We ran DFT (PBEsol) on single-layer α-In2Se3-structured Ga2Se2Te with atomic planes Se/Ga/Te/Ga/Se from the bottom up (in a form with both metals fourfold, on its own relaxed lattice) (remark: not checked against measurements; rough, as the gap is nearly or fully closed; the gap closes away from the polar form, so it's sensitive to the k-mesh; the polar form is unstable) and found that its total energy minus that of the polar structure is -56.41 meV per 5-atom cell.